DFT results

Q: What does DFT-r2SCAN give for SrCd2Ge2 [I4/mmm]?
A: The lattice constant a is 4.541 Å and the unit-cell edge length c is 11.60 Å.
When it is measured, a = 4.56, c = 11.63 Å (ThCr2Si2 type, X-ray diffraction).

Task: estimate the DFT-HSE06 result for K substituting for La in La3TiBi5 [P63/mcm] (1 in 12) (remark: doubtful).
Answer: D(E) averaged from about 0.4 eV below to about 0.4 eV above EF 0.300 states/eV per atom

Q: What does DFT-PBEsol give for the point defect In_Sn in RhSn2 [I4/mcm] (1 of 16 replaced)?
A: The substitution energy E_sub is 0.12 eV.

Task: estimate the r2SCAN+D3(BJ) result for the point defect In_Ga (3-fold site) in GaB3N2P2 [Cm] (1 of 4 replaced) (remark: doubtful: a label or description may not fit the structure that was computed).
Answer: lattice constant a 12.18 Å, unit-cell parameter b 2.898 Å and unit-cell edge length c 10.17 Å

Task: estimate the DFT-r2SCAN result for a (100)-oriented Mg2LaPt2 surface [I4/mmm] (thickness t = 10.2 Å).
Answer: average distance from each atom to its closest neighbor 2.735 Å, height difference between the highest and lowest nuclei in the film 8.479 Å and shortest nearest-neighbor distance 2.587 Å

Task: estimate the r2SCAN+rVV10 result for the point defect Sr_Y in YMnNi4 [F-43m] (1 of 4 replaced).
Answer: D(E) averaged from about 0.4 eV below to about 0.4 eV above EF 0.722 states/eV per atom, spin polarisation of the electronic states near the Fermi level -54.08 %, cell spin magnetic moment 23.41 Bohr magnetons and largest local magnetic moment (spin contribution) 4.227 Bohr magnetons

Task: estimate the DFT-HSE06 result for a (110)-oriented ZrIr2Zn surface [Fm-3m] (thickness t = 8.9 Å) (remark: doubtful: it includes the strain energy of another functional's geometry).
Answer: surface formation energy 2.27 J/m2

Task: estimate the DFT (LDA) result for NiCuAg5Zn [Pmmm].
Answer: theoretical energy gap 0.00 eV

Task: estimate the HISS result for a thin (100)-oriented layer of ZrPd2Al5 (~10 Å thick, indexed on the ordered crystal's axes, outermost Al replaced by In).
Answer: work function φ 4.34 eV

Task: estimate the DFT-r2SCAN result for Mg4TeS3 [Cm] (remark: doubtful).
Answer: orientationally averaged effective hole mass (harmonic average) 0.629 m_e

Q: What does r2SCAN+SOC give for MgSn2Sb2 [Cmc21] (remark: doubtful: it includes the strain energy of another functional's geometry)?
A: The formation enthalpy is -0.02 eV per atom.

Q: What does DFT-HSE06 give for the point defect Sc_Zn in wurtz-stannite copper zinc silicon sulfide (1 of 4 replaced)?
A: The lattice constant a is 7.487 Å, the unit-cell parameter b is 6.469 Å, the unit-cell edge length c is 6.161 Å, the average distance from the impurity site to the 4 nearest atoms is 2.530 Å and the per-atom volume change ΔV/V0 is 1.771 %.

Q: What does optPBE-vdW give for CoNi3B4 [Pm]?
A: The volume per atom is 8.1 A^3/atom.

Q: What does HISS give for the (100) surface of Ca2Cu3O5 [Cmmm] (3.8 Å film)?
A: The D(E) averaged from about 0.2 eV below to about 0.2 eV above EF is 0.270 states/eV per atom.

Q: What does rVV10 give for a sheet of MoTlOCl4 [C2] (2 layers)?
A: The EA is 5.73 eV.

Task: estimate the DFT-r2SCAN result for a (100)-oriented Mo3IrPt2 surface [P2/m] (thickness t = 14.6 Å).
Answer: work function φ 5.07 eV

Task: estimate the DFT-r2SCAN result for a (110) film of Co2AlSi (about 8 Å thick (on the ordered crystal's own axes), with Ga for the outermost Al).
Answer: D(E) averaged from about 0.2 eV below to about 0.2 eV above EF 0.354 states/eV per atom, spin polarisation of the electronic states near the Fermi level 31.54 % and largest local magnetic moment (spin contribution) 1.046 Bohr magnetons

Task: estimate the PET-OMat-S (machine-learned potential) result for a (100)-oriented U2Ir2Sn surface [P4/mbm] (thickness t = 3.8 Å).
Answer: surface formation energy 1.53 J/m2

Task: estimate the DFT-PBEsol result for V substituting for W (next to 4 Ag, 4 Al and 4 Cu) in W2Ag2CuAl3 [P4mm] (1 in 8).
Answer: D(E) averaged from about 0.4 eV below to about 0.4 eV above EF 0.610 states/eV per atom, spin polarisation of the electronic states near the Fermi level 0.16 %, cell spin magnetic moment 1.969 Bohr magnetons and largest local magnetic moment (spin contribution) 1.806 Bohr magnetons

Task: estimate the r2SCAN+SOC result for a (100)-oriented ordered In0.8Ga0.2As0.8Sb0.2 surface [I-4m2] (thickness t = 8.6 Å) (remark: doubtful: it includes the strain energy of another functional's geometry).
Answer: surface formation energy 0.51 J/m2

Q: What does DFT-r2SCAN give for La2PtN2 [Fmmm]?
A: The D(E) averaged from about 0.4 eV below to about 0.4 eV above EF is 0.160 states/eV per atom, the modulus of rigidity (Hill average) is 56.93 GPa, the Young's modulus E in the Hill approximation is 148.7 GPa, the Poisson's ratio νH in the Hill approximation is 0.306, the longitudinal wave velocity of the polycrystalline aggregate is 4.673 km s⁻¹ and the transverse wave speed cT in a polycrystalline solid is 2.471 km s⁻¹.

Q: What does PBE0 give for the point defect Se_O (next to 6 Ba) in Ba3NiO4 [R-3c] (1 of 16 replaced)?
A: The theoretical maximum bandgap in the neighbourhood of the Fermi energy is 3.956 eV, the theoretical HOMO-LUMO gap is 3.956 eV, the cell spin magnetic moment is 8 Bohr magnetons and the largest local magnetic moment (spin contribution) is 1.560 Bohr magnetons.

Task: estimate the HSE03 result for the neutral point defect V_Se in MoCu3Se4 [P-43m] (supercell size: 32 atoms) (remark: doubtful: the average over energy may be far from the value at the Fermi level itself, and can even change the other way).
Answer: D(E) averaged from about 0.4 eV below to about 0.4 eV above EF 0.486 states/eV per atom

Task: estimate the mTASK result for CaAs2 [Pnma].
Answer: theoretical energy gap 0.00 eV